SevenNet-l3i5 (machine-learned potential) predicts that Rb5LiSOTe [P4mm] has a formation energy of -1.1 eV per atom.

AM05 predicts that K2InBr5 [C2] has a volume of 42 A^3/atom.

r2SCAN predicts that VRh2Ni [P4/mmm] has a calculated VBM–CBM gap of 0.0 eV.

HSE12s gives Y3CuSnS7 [P63] ((0001) biaxial strain, ε_∥ = +3%, ε_⊥ = 0) a calculated VBM–CBM gap of 2.7 eV.

WC predicts that NbRhPtZn [I-4m2] has a density of states N(E) averaged over approximately E_F ± 0.2 eV of 0.442 states/eV per atom and a mean Fermi speed of 3.219 10⁵ m/s.

r2SCAN+rVV10 predicts that Pt7Al [Fm-3m] has a volume of 15 A^3/atom.

HSE06 gives AgNiP [F-43m] (fixed CuNiP cell) a magnetic moment per atom of 0.0 Bohr magnetons per atom.

PBEsol gives ordered PdAl1.75In0.25 [P-43m] a volume of 18 A^3/atom.